Relaxed structures from a DFT study of Gd on Al's site in GaAlSb2 (P-4m2)

They can include metastable forms and reference structures, such as a clean host or a free molecule. Learned potentials proposed many of the starting structures, and made any amorphous part.

A periodic cell (Al11Ga12GdSb24), relaxed in HSE06 with forces of up to 0.11 eV/Å left:
48
Lattice="-4.3383 -8.6766 -6.1288 4.3383 -8.6766 6.1288 -8.6766 4.3383 6.1288" pbc="T T T"
Sb -4.035 -6.513 -4.368
Al -6.409 -6.517 -3.199
Al -2.144 -10.892 -3.024
Sb -2.339 -8.712 -1.568
Sb -6.564 -8.64 -1.567
Sb -6.538 -4.384 -1.596
Sb -2.284 -4.274 -1.592
Sb -2.179 -13.047 -1.508
Ga -8.685 -4.349 -0.06
Ga -4.442 -8.721 0.028
Ga -4.401 -4.341 -0.035
Ga -0.124 -4.112 0.048
Ga -0.018 -17.181 0.08
Ga -0.028 -13.193 0.082
Ga -0.143 -8.892 0.058
Sb -8.714 -2.171 1.408
Sb -4.225 -2.153 1.436
Sb -4.391 -10.885 1.533
Sb -8.715 -6.509 1.489
Sb -4.38 -6.509 1.493
Sb -0.015 -6.486 1.47
Sb -0.007 -10.973 1.582
Sb 0.028 -2.041 1.583
Al -6.415 -2.172 2.823
Al -6.555 -6.534 3.032
Al -2.201 -6.497 3.009
Al -6.542 -10.866 3.081
Al -2.214 -10.86 3.062
Al 2.176 -10.77 3.085
Al -2.152 -2.159 3.092
Gd -9.077 -2.181 4.376
Sb -2.179 -8.66 4.538
Sb -6.572 -4.33 4.549
Sb -6.577 -0.022 4.54
Sb -6.565 -13.036 4.604
Sb -6.566 -8.682 4.597
Sb 2.182 -8.613 4.596
Sb -2.208 -4.351 4.575
Ga -4.345 -8.67 6.062
Ga -0.016 -8.632 6.071
Ga -0.038 -4.364 6.118
Ga -4.386 -4.331 6.107
Ga -4.387 -0.008 6.096
Sb -4.378 -6.515 7.612
Sb -4.358 -2.165 7.627
Sb -0.008 -6.516 7.653
Al -2.208 -6.494 9.154
Al -6.519 -2.146 9.162

A periodic cell (Al11Ga12GdSb24, charge -1, net moment 1 μB), relaxed in HSE06:
48
Lattice="-4.3383 -8.6766 -6.1288 4.3383 -8.6766 6.1288 -8.6766 4.3383 6.1288" pbc="T T T"
Al -6.42 -6.524 -3.187
Al -2.152 -10.845 -3.028
Sb -2.318 -4.33 -1.698
Sb -6.535 -8.653 -1.555
Sb -2.303 -8.621 -1.632
Sb -6.549 -4.386 -1.593
Sb -2.168 -13.018 -1.525
Ga -4.369 -4.358 -0.072
Ga -8.693 -4.339 -0.055
Ga -4.369 -8.723 0
Ga -0.14 -4.149 0.024
Ga -0.024 -17.201 0.086
Ga -0.021 -13.184 0.073
Ga -0.184 -8.866 0.083
Sb -4.227 -2.178 1.416
Sb -4.39 -10.879 1.527
Sb -8.711 -6.505 1.494
Sb -4.385 -6.516 1.486
Sb -8.79 -2.225 1.494
Sb -0.005 -10.968 1.57
Sb -0.055 -6.535 1.564
Sb 0.022 -2.072 1.562
Sb 0.286 -15.19 1.751
Al -6.417 -2.143 2.802
Al -6.549 -6.521 3.04
Al -2.239 -6.527 3.046
Al 2.148 -6.478 3.044
Al -6.548 -10.852 3.074
Al -2.21 -10.867 3.058
Al 2.168 -10.774 3.096
Al -2.156 -2.165 3.081
Sb -6.584 -4.311 4.546
Gd -8.937 -2.117 4.497
Sb -6.508 0 4.474
Sb -6.57 -13.027 4.599
Sb -6.548 -8.675 4.603
Sb -2.211 -8.685 4.569
Sb 2.181 -8.609 4.602
Sb -2.219 -4.356 4.578
Ga -4.352 -8.735 6.133
Ga -0.022 -8.642 6.072
Ga -0.027 -4.353 6.1
Ga -4.407 -4.335 6.105
Ga -4.378 0.003 6.088
Sb -4.386 -6.518 7.616
Sb -0.003 -6.505 7.635
Sb -4.37 -2.159 7.622
Al -2.202 -6.473 9.133

A periodic cell (Al11Ga12GdSb24, charge +2), relaxed in HSE06 with forces of up to 0.10 eV/Å left:
48
Lattice="-4.3383 -8.6766 -6.1288 4.3383 -8.6766 6.1288 -8.6766 4.3383 6.1288" pbc="T T T"
Al -6.471 -6.491 -3.109
Gd -1.873 -6.488 -2.229
Sb -6.537 -8.671 -1.578
Sb -2.137 -13.161 -1.455
Sb -6.558 -4.343 -1.54
Sb -2.259 -9.277 -1.368
Sb -2.241 -3.706 -1.33
Ga -4.451 -8.745 0.025
Ga -8.707 -4.326 -0.004
Ga -4.447 -4.281 0.027
Ga -12.951 -4.244 0.077
Sb -0.051 -6.514 1.41
Sb -8.633 -6.546 1.456
Sb -4.327 -6.516 1.485
Sb -8.72 -2.153 1.494
Sb 0.017 -2.132 1.545
Sb -4.368 -10.917 1.564
Sb -0.022 -10.881 1.553
Sb -4.333 -2.111 1.561
Sb 0.195 -15.189 1.768
Al -10.787 -6.773 2.933
Al -6.509 -6.532 3.033
Al -2.164 -6.518 3.021
Al -6.548 -2.165 3.003
Al -6.552 -10.856 3.065
Al -2.191 -10.835 3.079
Al -2.148 -2.175 3.056
Sb -2.168 -4.353 4.549
Sb -6.528 -4.343 4.538
Sb -6.543 0.006 4.55
Sb -6.524 -13.013 4.606
Sb -6.517 -8.689 4.59
Sb -2.17 -8.655 4.583
Sb 2.195 -8.558 4.675
Ga -4.343 -8.679 6.094
Ga -0.022 -8.655 6.115
Ga -8.684 -4.439 6.084
Ga -0.028 -4.362 6.104
Ga -4.344 -4.329 6.052
Ga -4.363 -0.02 6.06
Ga -8.668 0.095 6.104
Ga -8.61 -8.771 6.206
Sb -4.296 -6.479 7.581
Sb -4.339 -2.177 7.593
Sb -0.001 -6.502 7.669
Al -6.465 -6.256 9.043
Al -6.518 -2.18 9.076
Al -2.18 -6.485 9.179

A periodic cell (Al11Ga12GdSb24, charge -2, net moment 2 μB), relaxed in HSE06:
48
Lattice="-4.3383 -8.6766 -6.1288 4.3383 -8.6766 6.1288 -8.6766 4.3383 6.1288" pbc="T T T"
Al -6.421 -6.519 -3.182
Al -2.15 -10.839 -3.014
Sb -2.368 -8.586 -1.708
Sb -2.282 -4.387 -1.69
Sb -6.556 -8.653 -1.555
Sb -6.543 -4.377 -1.585
Sb -2.157 -13.019 -1.52
Ga -4.345 -4.349 -0.071
Ga -0.182 -8.86 0.026
Ga -4.368 -8.725 -0.026
Ga -8.684 -4.322 -0.033
Ga -0.131 -4.136 0.011
Ga -0.02 -17.198 0.092
Ga -0.02 -13.169 0.087
Sb -4.259 -2.163 1.427
Sb -4.394 -10.871 1.522
Sb -8.714 -6.509 1.494
Sb -4.381 -6.524 1.473
Sb -8.836 -2.223 1.526
Sb 0 -10.941 1.56
Sb -0.085 -6.45 1.577
Sb 0.031 -2.073 1.555
Sb 0.289 -15.183 1.753
Al -6.449 -2.18 2.834
Al -6.539 -6.545 3.023
Al 2.122 -6.468 3.041
Al -6.554 -10.86 3.078
Al -2.206 -10.864 3.051
Al 2.172 -10.809 3.118
Al -2.248 -6.505 3.056
Al -2.161 -2.162 3.068
Sb -6.507 -4.352 4.489
Sb -6.517 0.004 4.476
Sb -6.562 -13.029 4.603
Sb -6.549 -8.688 4.605
Sb -2.212 -8.677 4.565
Sb 2.19 -8.613 4.589
Sb -2.211 -4.342 4.594
Gd -8.883 -2.191 4.554
Ga -4.351 -8.756 6.142
Ga -0.014 -8.638 6.068
Ga -4.396 -4.334 6.112
Ga -0.013 -4.349 6.103
Ga -4.395 0.009 6.083
Sb -4.389 -6.525 7.617
Sb -0.008 -6.502 7.639
Sb -4.383 -2.154 7.627
Al -2.211 -6.478 9.144

A periodic cell (Al11Ga12GdSb24, charge -4), relaxed in HSE06 with forces of up to 0.12 eV/Å left:
48
Lattice="-4.3383 -8.6766 -6.1288 4.3383 -8.6766 6.1288 -8.6766 4.3383 6.1288" pbc="T T T"
Sb -4.027 -6.509 -4.349
Al -6.42 -6.529 -3.164
Al -2.17 -10.778 -3.006
Sb -2.429 -8.451 -1.85
Sb -2.286 -4.489 -1.79
Sb -6.548 -4.384 -1.57
Sb -2.124 -12.978 -1.527
Sb -6.531 -8.669 -1.533
Ga -4.291 -4.369 -0.1
Ga -4.314 -13.007 -0.032
Ga -0.203 -8.824 0.035
Ga -4.291 -8.732 -0.045
Ga -8.685 -4.322 -0.004
Ga -0.101 -4.171 -0.033
Ga -0.015 -17.209 0.123
Ga -0.006 -13.167 0.109
Sb -4.268 -2.177 1.405
Sb -4.398 -10.864 1.529
Sb -8.727 -6.531 1.5
Sb -4.404 -6.533 1.467
Sb 0.03 -2.105 1.521
Sb 0.004 -10.935 1.564
Sb -8.937 -2.278 1.61
Sb -0.181 -6.403 1.652
Al -6.463 -2.204 2.804
Al -6.543 -6.556 3.032
Al 2.057 -6.439 3.048
Al -6.572 -10.851 3.084
Al -2.199 -10.87 3.059
Al -2.309 -6.503 3.103
Al -2.158 -2.168 3.053
Al 2.178 -10.84 3.151
Sb -6.436 -4.346 4.422
Sb -6.444 -0.009 4.359
Sb -6.564 -13.021 4.609
Sb -6.534 -8.694 4.624
Sb -2.231 -8.678 4.585
Sb 2.211 -8.604 4.578
Sb -2.209 -4.332 4.622
Gd -8.796 -2.211 4.631
Ga 0.001 -8.636 6.06
Ga -4.401 -4.321 6.119
Ga -4.403 0.017 6.052
Ga -4.338 -8.815 6.214
Sb -4.402 -6.515 7.615
Sb -0.006 -6.488 7.633
Sb -4.423 -2.128 7.634
Al -2.22 -6.459 9.136

A periodic cell (Al11Ga12GdSb24, charge -3, net moment 1 μB), relaxed in HSE06:
48
Lattice="-4.3383 -8.6766 -6.1288 4.3383 -8.6766 6.1288 -8.6766 4.3383 6.1288" pbc="T T T"
Sb -4.048 -6.504 -4.366
Al -6.423 -6.526 -3.167
Al -2.169 -10.818 -3.03
Sb -2.481 -8.499 -1.898
Sb -2.283 -4.443 -1.76
Sb -6.545 -4.38 -1.573
Sb -2.141 -12.981 -1.507
Sb -6.549 -8.667 -1.545
Ga -4.312 -8.736 -0.056
Ga -4.311 -4.364 -0.092
Ga -0.254 -8.826 0.022
Ga -8.685 -4.319 -0.013
Ga -0.17 -4.176 0.011
Ga -0.011 -17.201 0.104
Ga -0.012 -13.152 0.098
Sb -4.25 -2.165 1.399
Sb -4.399 -10.863 1.531
Sb -8.725 -6.53 1.487
Sb -4.382 -6.537 1.46
Sb 0.025 -2.093 1.523
Sb -0.013 -10.925 1.561
Sb -8.851 -2.234 1.571
Sb -0.107 -6.371 1.651
Al -6.431 -2.198 2.813
Al -6.534 -6.545 3.006
Al -6.567 -10.857 3.075
Al -2.209 -10.874 3.058
Al 2.164 -10.816 3.125
Al -2.271 -6.491 3.071
Al 2.111 -6.433 3.062
Al -2.156 -2.163 3.055
Sb -6.478 -4.347 4.442
Sb -6.53 -0.025 4.444
Sb -6.558 -13.03 4.601
Sb -6.546 -8.682 4.603
Sb -2.226 -8.676 4.563
Sb 2.203 -8.601 4.584
Sb -2.218 -4.332 4.61
Gd -8.859 -2.243 4.599
Ga -0.01 -8.634 6.051
Ga -4.412 -4.33 6.111
Ga -0.005 -4.336 6.104
Ga -4.414 0.005 6.053
Ga -4.349 -8.778 6.162
Sb -4.398 -6.525 7.618
Sb -0.005 -6.498 7.634
Sb -4.405 -2.143 7.626
Al -2.213 -6.488 9.142

A periodic cell (Al11Ga12GdSb24), relaxed in DD-RSH-CAM with forces of up to 0.12 eV/Å left:
48
Lattice="-4.3383 -8.6766 -6.1288 4.3383 -8.6766 6.1288 -8.6766 4.3383 6.1288" pbc="T T T"
Sb -4.004 -6.513 -4.337
Al -6.398 -6.517 -3.205
Al -2.14 -10.896 -3.019
Sb -2.347 -8.706 -1.585
Sb -6.568 -8.636 -1.575
Sb -6.54 -4.386 -1.606
Sb -2.291 -4.278 -1.612
Sb -2.176 -13.052 -1.508
Ga -8.688 -4.351 -0.064
Ga -4.446 -8.722 0.026
Ga -4.402 -4.344 -0.037
Ga -0.129 -4.103 0.046
Ga -0.014 -17.171 0.091
Ga -0.024 -13.203 0.092
Ga -0.15 -8.9 0.06
Sb -8.728 -2.171 1.407
Sb -4.221 -2.154 1.439
Sb -4.392 -10.885 1.538
Sb -8.717 -6.507 1.494
Sb -4.381 -6.511 1.5
Sb -0.014 -6.484 1.469
Sb -0.007 -10.979 1.594
Sb 0.03 -2.037 1.595
Al -6.419 -2.173 2.814
Al -6.557 -6.534 3.032
Al -2.199 -6.496 3.005
Al -6.542 -10.866 3.082
Al -2.216 -10.861 3.063
Al 2.179 -10.762 3.089
Al -2.153 -2.159 3.097
Gd -9.065 -2.181 4.38
Sb -2.178 -8.658 4.528
Sb -6.576 -4.33 4.541
Sb -6.578 -0.024 4.531
Sb -6.57 -13.038 4.598
Sb -6.569 -8.681 4.591
Sb 2.186 -8.605 4.596
Sb -2.21 -4.354 4.569
Ga -4.346 -8.668 6.058
Ga -0.017 -8.63 6.071
Ga -0.039 -4.366 6.119
Ga -4.39 -4.331 6.106
Ga -4.391 -0.008 6.096
Sb -4.378 -6.515 7.618
Sb -4.356 -2.166 7.632
Sb -0.004 -6.517 7.663
Al -2.208 -6.496 9.154
Al -6.52 -2.144 9.158

A periodic cell (Al11Ga12GdSb24, charge -1, net moment 1 μB), relaxed in DD-RSH-CAM:
48
Lattice="-4.3383 -8.6766 -6.1288 4.3383 -8.6766 6.1288 -8.6766 4.3383 6.1288" pbc="T T T"
Sb -4.02 -6.512 -4.344
Al -6.409 -6.526 -3.196
Al -2.148 -10.844 -3.025
Sb -2.31 -8.611 -1.653
Sb -2.316 -4.34 -1.716
Sb -6.536 -8.647 -1.56
Sb -6.546 -4.391 -1.602
Sb -2.164 -13.018 -1.528
Ga -4.365 -4.36 -0.074
Ga -8.693 -4.341 -0.06
Ga -4.367 -8.725 -0.001
Ga -0.144 -4.137 0.028
Ga -0.024 -17.186 0.096
Ga -0.02 -13.198 0.08
Ga -0.192 -8.875 0.083
Sb -4.224 -2.179 1.421
Sb -4.391 -10.88 1.534
Sb -8.71 -6.503 1.499
Sb -4.386 -6.517 1.49
Sb -8.807 -2.228 1.494
Sb -0.004 -10.978 1.578
Sb -0.054 -6.528 1.558
Sb 0.024 -2.061 1.573
Al -6.425 -2.145 2.793
Al -6.549 -6.521 3.04
Al -2.237 -6.525 3.041
Al 2.147 -6.475 3.041
Al -6.548 -10.851 3.078
Al -2.21 -10.868 3.058
Al 2.169 -10.773 3.099
Al -2.155 -2.163 3.086
Sb -6.588 -4.311 4.54
Gd -8.933 -2.124 4.495
Sb -6.516 -0.003 4.471
Sb -6.577 -13.027 4.596
Sb -6.55 -8.673 4.601
Sb -2.211 -8.684 4.56
Sb 2.184 -8.605 4.598
Sb -2.221 -4.356 4.574
Ga -4.352 -8.735 6.131
Ga -0.023 -8.641 6.072
Ga -0.027 -4.355 6.101
Ga -4.411 -4.336 6.105
Ga -4.381 0.004 6.088
Sb -4.388 -6.52 7.622
Sb -0.003 -6.506 7.646
Sb -4.369 -2.16 7.629
Al -2.205 -6.474 9.135

A periodic cell (Al11Ga12GdSb24, charge +2), relaxed in DD-RSH-CAM with forces of up to 0.16 eV/Å left:
48
Lattice="-4.3383 -8.6766 -6.1288 4.3383 -8.6766 6.1288 -8.6766 4.3383 6.1288" pbc="T T T"
Sb -4.123 -6.512 -4.338
Al -6.465 -6.491 -3.116
Gd -1.862 -6.487 -2.192
Sb -6.539 -8.668 -1.587
Sb -2.135 -13.168 -1.46
Sb -6.559 -4.346 -1.549
Sb -2.265 -9.298 -1.372
Sb -2.246 -3.684 -1.332
Ga -4.455 -8.744 0.024
Ga -8.708 -4.326 -0.005
Ga -4.449 -4.283 0.027
Ga -12.951 -4.236 0.082
Sb -0.052 -6.514 1.409
Sb -8.629 -6.546 1.458
Sb -4.325 -6.516 1.491
Sb -8.732 -2.153 1.501
Sb 0.018 -2.13 1.549
Sb -4.368 -10.917 1.571
Sb -0.024 -10.884 1.558
Sb -4.332 -2.111 1.567
Al -10.785 -6.788 2.927
Al -6.508 -6.53 3.034
Al -2.161 -6.517 3.019
Al -6.553 -2.166 2.998
Al -6.552 -10.855 3.066
Al -2.192 -10.835 3.079
Al -2.147 -2.175 3.055
Sb -2.167 -4.353 4.542
Sb -6.531 -4.34 4.532
Sb -6.544 0.003 4.542
Sb -6.528 -13.014 4.6
Sb -6.52 -8.687 4.584
Sb -2.169 -8.654 4.576
Sb 2.198 -8.552 4.669
Ga -4.345 -4.328 6.05
Ga -4.344 -8.68 6.092
Ga -0.02 -8.656 6.114
Ga -8.688 -4.442 6.082
Ga -0.027 -4.361 6.103
Ga -4.364 -0.022 6.058
Ga -8.67 0.096 6.102
Ga -8.61 -8.778 6.211
Sb -4.293 -6.479 7.584
Sb -4.339 -2.178 7.6
Sb 0 -6.502 7.675
Al -6.465 -6.243 9.035
Al -6.521 -2.18 9.071
Al -2.18 -6.487 9.179

A periodic cell (Al11Ga12GdSb24, charge -2, net moment 2 μB), relaxed in DD-RSH-CAM:
48
Lattice="-4.3383 -8.6766 -6.1288 4.3383 -8.6766 6.1288 -8.6766 4.3383 6.1288" pbc="T T T"
Sb -4.024 -6.508 -4.344
Al -6.413 -6.519 -3.185
Al -2.144 -10.84 -3.009
Sb -2.369 -8.571 -1.729
Sb -2.285 -4.396 -1.711
Sb -6.557 -8.65 -1.559
Sb -6.541 -4.379 -1.593
Sb -2.152 -13.022 -1.52
Ga -4.342 -4.351 -0.072
Ga -0.19 -8.868 0.027
Ga -4.364 -8.726 -0.027
Ga -8.684 -4.325 -0.037
Ga -0.136 -4.124 0.008
Ga -0.015 -17.19 0.102
Ga -0.014 -13.179 0.096
Sb -4.258 -2.164 1.433
Sb -4.394 -10.871 1.527
Sb -8.714 -6.51 1.498
Sb -4.383 -6.525 1.48
Sb -8.859 -2.224 1.522
Sb 0.003 -10.944 1.573
Sb -0.084 -6.45 1.57
Sb 0.032 -2.07 1.57
Al -6.459 -2.184 2.823
Al -6.542 -6.549 3.024
Al 2.122 -6.466 3.037
Al -6.553 -10.86 3.078
Al -2.207 -10.864 3.051
Al 2.178 -10.803 3.123
Al -2.247 -6.505 3.051
Al -2.163 -2.161 3.074
Sb -6.517 -4.357 4.487
Gd -8.87 -2.188 4.545
Sb -6.524 0.006 4.47
Sb -6.565 -13.029 4.598
Sb -6.551 -8.689 4.599
Sb -2.212 -8.676 4.556
Sb 2.194 -8.606 4.59
Sb -2.214 -4.345 4.588
Ga -4.351 -8.755 6.138
Ga -0.016 -8.636 6.069
Ga -0.014 -4.351 6.104
Ga -4.401 -4.337 6.113
Ga -4.4 0.009 6.083
Sb -4.389 -6.527 7.622
Sb -0.005 -6.502 7.649
Sb -4.381 -2.154 7.632
Al -2.212 -6.476 9.144

A periodic cell (Al11Ga12GdSb24, charge -4), relaxed in DD-RSH-CAM with forces of up to 0.15 eV/Å left:
48
Lattice="-4.3383 -8.6766 -6.1288 4.3383 -8.6766 6.1288 -8.6766 4.3383 6.1288" pbc="T T T"
Sb -4.008 -6.507 -4.323
Al -6.415 -6.529 -3.169
Al -2.162 -10.775 -2.999
Sb -2.412 -8.438 -1.856
Sb -2.283 -4.505 -1.811
Sb -6.541 -4.387 -1.578
Sb -2.12 -12.98 -1.532
Sb -6.53 -8.665 -1.537
Ga -4.283 -4.37 -0.101
Ga -4.313 -13.007 -0.032
Ga -0.207 -8.835 0.039
Ga -4.283 -8.732 -0.047
Ga -8.683 -4.324 -0.007
Ga -0.109 -4.154 -0.037
Ga -0.013 -17.199 0.129
Ga -0.003 -13.176 0.115
Sb -4.267 -2.177 1.414
Sb -4.401 -10.862 1.534
Sb -8.727 -6.532 1.506
Sb -4.409 -6.532 1.471
Sb 0.035 -2.098 1.536
Sb 0.009 -10.942 1.578
Sb -0.179 -6.402 1.637
Sb -8.958 -2.277 1.605
Al -6.476 -2.206 2.793
Al -6.547 -6.561 3.036
Al 2.057 -6.439 3.044
Al -6.572 -10.852 3.086
Al -2.202 -10.87 3.058
Al -2.31 -6.503 3.096
Al -2.156 -2.168 3.06
Al 2.186 -10.842 3.158
Sb -6.451 -4.349 4.42
Sb -6.46 -0.007 4.357
Sb -6.565 -13.02 4.607
Sb -6.535 -8.698 4.621
Sb -2.232 -8.676 4.576
Sb 2.214 -8.602 4.574
Sb -2.212 -4.336 4.618
Gd -8.787 -2.207 4.618
Ga 0 -8.635 6.06
Ga -4.408 -4.323 6.12
Ga -4.409 0.019 6.05
Ga -4.338 -8.814 6.213
Sb -4.402 -6.518 7.619
Sb -0.008 -6.488 7.642
Sb -4.422 -2.127 7.638
Al -2.223 -6.455 9.139

A periodic cell (Al11Ga12GdSb24, charge -3, net moment 1 μB), relaxed in DD-RSH-CAM:
48
Lattice="-4.3383 -8.6766 -6.1288 4.3383 -8.6766 6.1288 -8.6766 4.3383 6.1288" pbc="T T T"
Sb -4.028 -6.503 -4.331
Al -6.42 -6.526 -3.167
Al -2.162 -10.821 -3.027
Sb -2.461 -8.49 -1.903
Sb -2.288 -4.451 -1.792
Sb -6.541 -4.38 -1.579
Sb -2.136 -12.983 -1.507
Sb -6.548 -8.664 -1.548
Ga -4.305 -8.735 -0.054
Ga -4.303 -4.366 -0.093
Ga -0.262 -8.829 0.029
Ga -8.684 -4.322 -0.018
Ga -0.175 -4.164 0.006
Ga -0.002 -17.192 0.115
Ga -0.003 -13.159 0.108
Sb -4.252 -2.167 1.407
Sb -4.4 -10.863 1.536
Sb -8.725 -6.531 1.489
Sb -4.387 -6.536 1.469
Sb 0.024 -2.091 1.539
Sb -0.007 -10.923 1.571
Sb -0.109 -6.381 1.644
Sb -8.877 -2.238 1.569
Al -6.445 -2.202 2.804
Al -6.54 -6.552 3.008
Al -6.567 -10.857 3.074
Al -2.21 -10.875 3.056
Al 2.172 -10.806 3.128
Al -2.274 -6.493 3.068
Al 2.111 -6.433 3.059
Al -2.159 -2.163 3.062
Sb -6.498 -4.356 4.447
Sb -6.537 -0.018 4.433
Sb -6.56 -13.03 4.593
Sb -6.545 -8.684 4.598
Sb -2.228 -8.677 4.552
Sb 2.209 -8.595 4.588
Sb -2.221 -4.335 4.602
Gd -8.843 -2.229 4.588
Ga -0.015 -8.633 6.051
Ga -4.418 -4.333 6.112
Ga -0.007 -4.338 6.104
Ga -4.42 0.004 6.051
Ga -4.347 -8.78 6.161
Sb -4.398 -6.527 7.621
Sb -0.002 -6.498 7.642
Sb -4.403 -2.144 7.63
Al -2.213 -6.482 9.137
